Simulation summary

Task: estimate the HISS result for a (010)-oriented surface of InGaP₂ (space group Cm) (10.0 Å thick film).
Answer: calculated energy gap 1.93 eV
Experiment gives bulk InGaP2 (phase not stated) a band gap of 1.8 eV.

Task: estimate the HISS result for a (112̄0)-oriented surface of RbLi₂BiCl₆ (space group R3̄) (9.9 Å thick film).
Answer: calculated energy gap 4.91 eV

Task: estimate the hybrid DFT (HSE06) result for a (100) slab of Rh₄NiZn (ca. 13 Å thick, in the ordered crystal's own setting).
Answer: calculated energy gap 0.00 eV

Q: What does B1WC give for Rb3KZn2SnPb (space group Pm)?
A: The calculated energy gap is 0.82 eV.

Q: What does DFT (PBEsol) give for VTiSi₄ (space group F222)?
A: The calculated energy gap is 0.00 eV.

Task: estimate the HISS result for a (110)-oriented surface of CaIrB (space group C2/m) (10.9 Å thick film).
Answer: calculated energy gap 0.00 eV

Q: What does hybrid DFT (HSE06) give for ZrTi₂Pt₄Si₄ (space group Imm2)?
A: The calculated energy gap is 0.00 eV.

Q: What does DFT (r2SCAN) give for a (100)-oriented surface of Cs₂TlCl₅ (space group I4mm) (15.4 Å thick film)?
A: The calculated energy gap is 2.69 eV.

Q: What does HISS+SOC give for a sheet of Ga4TeS3 (space group Cm) (2 layers)?
A: The calculated energy gap is 2.19 eV.

Q: What does optB86b-vdW give for Sn₄Ge₆S₂Te₅Se₃ (space group Pm) (remark: doubtful: the gap is so narrow that the bands may be crossed or inverted)?
A: The calculated energy gap is 0.14 eV.

Q: What does hybrid DFT (HSE06) give for Zr2TiAu (space group P4/mmm)?
A: The calculated energy gap is 0.00 eV.

Task: estimate the DFT (LDA) result for a (100)-oriented surface of Hf₂Zn₂Ga (space group P4/mbm) (12.8 Å thick film).
Answer: calculated energy gap 0.00 eV

Q: What does hybrid DFT (HSE06) give for a (100)-oriented surface of Ir₈Co (space group I4/mmm) (8.0 Å thick film)?
A: The calculated energy gap is 0.00 eV.

Task: estimate the Hartree-Fock result for Ba₃SrSn₂Te₆ (space group P1).
Answer: calculated energy gap 6.95 eV

Q: What does DFT (PBEsol) give for LiSeAsS (space group Cm)?
A: The calculated energy gap is 0.43 eV.

Task: estimate the LAK result for Fr₂Ag₄Cu₂Te₃S (space group Cm).
Answer: calculated energy gap 1.87 eV

Task: estimate the DFT (r2SCAN) result for a (010)-oriented surface of Ca₂NiC₂ (space group P3̄m1) (4.4 Å thick film).
Answer: calculated energy gap 0.00 eV

Task: estimate the r2SCAN+rVV10 result for HfZrSe3Te (space group C2/m) (remark: doubtful: the gap is so narrow that the bands may be crossed or inverted).
Answer: calculated energy gap 0.08 eV

Q: What does HSEsol give for a (110)-oriented surface of NiAu₄Ag (space group P4/mmm) (8.1 Å thick film)?
A: The calculated energy gap is 0.00 eV.

Task: estimate the HSE03 result for In₂GaP₂As (space group Cm).
Answer: calculated energy gap 1.04 eV

Task: estimate the hybrid DFT (HSE06) result for a (101)-oriented surface of IrAuSn₄ (space group P4/mmm) (3.8 Å thick film).
Answer: calculated energy gap 0.00 eV

Q: What does hybrid DFT (HSE06) give for a (100)-oriented surface of Sc₂CuGa₂ (space group P4/mbm) (6.4 Å thick film)?
A: The calculated energy gap is 0.00 eV.

Q: What does DFT (PBEsol) give for Zr3Ni4Si4 (space group Immm)?
A: The calculated energy gap is 0.00 eV.

Task: estimate the SCAN result for LuInI₆ (space group C2).
Answer: calculated energy gap 2.00 eV

Task: estimate the DFT (r2SCAN) result for SrCaPd₂CuGe₃ (space group P1).
Answer: calculated energy gap 0.00 eV

Task: estimate the hybrid DFT (HSE06) result for the (001) surface of BaCuBSe3 (space group C2/m) (7.1 Å film).
Answer: calculated energy gap 1.97 eV

Task: estimate the evGW@r2SCAN result for Hf₇Ti₅N₁₆ (space group Pm).
Answer: calculated energy gap 1.67 eV

Q: What does HSEsol give for the (100) surface of SrMgAg (space group Pnma) (7.7 Å film)?
A: The calculated energy gap is 0.00 eV.

Task: estimate the DFT (PBEsol) result for a (010)-oriented surface of CsAsH₂ (space group Cm) (5.9 Å thick film).
Answer: calculated energy gap 1.92 eV

Task: estimate the r2SCAN+SOC result for a (010)-oriented surface of Cu₂SnS₃ (space group Imm2) (5.7 Å thick film).
Answer: calculated energy gap 0.67 eV

Task: estimate the optPBE-vdW result for a (010)-oriented surface of monoclinic double perovskite Sr₂ScNbO₆ (11.4 Å thick film).
Answer: calculated energy gap 3.00 eV

Task: estimate the r2SCAN-L result for Ca₄Sb₂N (space group I4/mmm).
Answer: calculated energy gap 0.00 eV